interstitial C near the interface of amorphous Al2O3 on amorphous InGaZn4O7, 3.5 Å into the amorphous InGaZn4O7 from interface 2, bonded to 3 O at charge +4, bonded to 1 In + 2 O at charge +2
functional: r2SCAN
remark: one site in one model; shallow levels aren't counted; includes a wider rearrangement of the stack
preferred charge state for a Fermi level at the valence band top of amorphous InGaZn4O7: 4 e
thermodynamically stable charge state for EF at the a-InGaZn4O7 CBM: 2 e